Within r²SCAN on PBEsol geometries, randomly distributed Pt vacancies in PtSi (space group Pnma) (6.0 defects per 100 lattice sites, i.e. 12% of the Pt sublattice) (remark: the perfect host distorts too) is found to have a rough share of the projected density of states at the Fermi level (on Si) of 27 % and a rough share of the projected density of states at the Fermi level (on Pt) of 73 %.
Oxygen atoms inserted at random interstitial positions in NiAl (space group Pm-3m) (c = 11.8/100 per lattice site) was studied in r²SCAN on PBEsol geometries, where its rough share of the projected density of states at the Fermi level (on Ni) equals 89 %, its rough share of the projected density of states at the Fermi level (on Al) equals 7 % and its rough share of the projected density of states at the Fermi level (on O) equals 4 %.